First-principles data

Compound, Space group, Theory, Result
Zr6NbPd5, Immm, DFT (r2SCAN), CIELAB lightness L* 80; CIE 1976 a* coordinate 2; CIE 1976 b* coordinate 7; C*ab 8
In₅Cl₉, "R-3c, No. 167", r2SCAN+rVV10, ρ_calc 3.96 g/cm³
Y₄ScSe₄, "I4/m, No. 87", hybrid DFT (HSE06), maximum absolute local magnetic moment on Sc (atomic-sphere integration) 0.32 Bohr magnetons
TlMgSbCl₆, "P312, No. 149", r2SCAN+rVV10 shifted to the HSE06 gap, ordinary index no at 589 nm (E ⊥ c) 2.05; refractive index nc at 589 nm 2.03
PuBrCl, "P3m1, No. 156", r2SCAN+rVV10, reflectance at 450 nm 11 %; reflectance at 550 nm 13 %; reflectance at 633 nm 17 %; reflectance at 650 nm 20 %
La₃Y₂In₃, "Immm, No. 71", DFT (r2SCAN), electron occupation of the 5s subshell per indium atom 1.2; occupied In 5s band center relative to the Fermi level -5.39 eV; electron occupation of the 5p subshell per indium atom 2.1; occupied In 5p band center relative to the Fermi level -1.46 eV
C14H11CsO4, C2/c, r2SCAN+rVV10, ρ_calc 1.90 g/cm³
CoAu2F8, C2/m, r2SCAN+U+rVV10, elastic modulus c44 26.6 GPa; elastic modulus c55 24.2 GPa; elastic modulus c66 7.5 GPa; elastic modulus c15 -2.5 GPa; elastic modulus c25 -6.8 GPa; elastic modulus c35 -42.3 GPa